First-principles data

| crystal | symmetry | case | method | remark | result |
|---|---|---|---|---|---|
| InGaZnO4 | P2/m | In on Ga's site, Ga and Zn ordered in rows, charge 0 | r2SCAN meta-GGA | such values missed their lab check | initial-state O 1s core-level binding energy shift relative to the pristine crystal, averaged over 3 atoms at 2.1 Å from the defect center (lower value of 2 inequivalent site types at that distance) -0.05 eV; initial-state O 1s core-level binding energy shift relative to the pristine crystal for an atom 2.1 Å from the defect center (higher value of 2 inequivalent site types at that distance) 0.11 eV; initial-state O 1s core-level shift ΔE_B with respect to the perfect crystal for the atom at 2.2 Å from the defect centre 0.09 eV; mean initial-state O 1s binding energy shift of 4 atoms at 4.0 Å from the defect centre, relative to the pristine crystal -0.11 eV; initial-state O 1s core-level shift ΔE_B with respect to the perfect crystal for the atom at 4.1 Å from the defect centre -0.09 eV |
| Σ89 (994)[1-10] symmetric tilt grain boundary in bcc Mo | - | - | r2SCAN meta-GGA | this method missed its lab check | grain boundary energy 2.277 J/m2; excess volume per unit area 0.26 Å |
| Al3 Os2 | I4/mmm | V_Al defect, Wyckoff multiplicity 2, site symmetry 4/mmm | RPBE + dilute-defect thermodynamics | the same calculation in r2SCAN missed its lab check on diffusion in compounds; uses lower magnetic states in which it wasn't relaxed | Arrhenius formation energy at 300 °C at exact stoichiometry 3.47 eV; effective formation energy at 300 °C with 0.2 at.% excess Al 3.99 eV; effective formation energy at 300 °C with 0.2 at.% excess Os 2.96 eV |
| Cu(111) with an adatom | - | reaction CuCl2* + PMe3(g) → CuCl2(PMe3)* at the added Cu atom (originally bonded to 3 Cu), 1.37 nm² cell | RPBE//r2SCAN+rVV10 | not checked against measurements; a ligand lies nearer to the terrace than to the adatom; a state may be metastable | reaction energy ΔE for taking up the ligand -0.52 eV |